First-principles data

| compound | symmetry | case | method | remark | result |
|---|---|---|---|---|---|
| NbVN2 | Imm2 | uniaxial strain ε = +2.4% along [001] | OFR2 | - | D(E) averaged from about 0.2 eV below to about 0.2 eV above E_F 0.130 states/eV per atom |
| Pb3Sc4O9 | R-3 | - | GW (G0W0@HSE06) | - | theoretical E_gap 3.36 eV |
| CsAg2RhF6 | R-3 | - | DFT-r2SCAN | without LO-TO splitting | highest phonon wavenumber at q = 0 (without LO–TO splitting) 515 cm-1 |
| AgGeSb | P63mc | - | r2SCAN-L | doubtful | D(E) averaged from about 0.2 eV below to about 0.2 eV above E_F 0.412 states/eV per atom |
| NaBaYWO6 | F-43m | - | DFT-PBEsol | - | ΔH_f -2.80 eV/atom |
| AlGeSb | R-3m | using the GaGeSb cell parameters | DFT-HSE06 | - | D(E) averaged from about 0.2 eV below to about 0.2 eV above E_F 0.050 states/eV per atom |
| 2H-VSe2 | P63/mmc | - | rVV10 | - | net spin moment 0.31 Bohr magnetons per atom |
| Pd2B | Pnnm | under uniaxial strain of +2% in the [001] direction, other dimensions fixed | PBEsol+SOC | - | theoretical E_gap 0.00 eV |
| Hf3TiCN3 | Pmmm | - | r2SCAN+SOC | - | D(E) averaged from about 0.2 eV below to about 0.2 eV above E_F 0.356 states/eV per atom |
| Mg3Sc | P63/mmc | - | DFT-PBEsol | - | D(E) averaged from about 0.2 eV below to about 0.2 eV above E_F 0.956 states/eV per atom |
| Sr2ScNbO6 | R-3 | using the Sr2ScBiO6 cell parameters | SevenNet-0+D3(BJ) (machine-learned potential) | without LO-TO splitting | highest phonon wavenumber at q = 0 (without LO–TO splitting) 736 cm-1 |
| ScAl5N6 | P-4m2 | -0.8% isotropic strain within the (110) plane | DD-RSH-CAM | - | theoretical lowest direct bandgap 4.744 eV |
| Mg3Hg3S4Se2 | P4mm | - | DFT-r2SCAN | - | D(E) averaged from about 0.4 eV below to about 0.4 eV above E_F 0.202 states/eV per atom |
| AlB2P3 | P3m1 | using the AlB2As3 cell parameters | DFT-r2SCAN | - | lowest q = 0 optical phonon frequency ν_opt (minus sign if imaginary) 135.9 cm-1 |
| Cu2HgSiSe2S2 | Fmm2 | - | DFT-r2SCAN | - | theoretical E_gap 0.54 eV |
| Zr2TiAu | P4/mmm | -0.8% isotropic strain within the (100) plane | PBEsol+DMFT | - | largest local d moment surviving at long times in the paramagnet 0.124 Bohr magnetons; max. d-shell μ_inst 1.639 Bohr magnetons; QP mass enhancement 1.045 |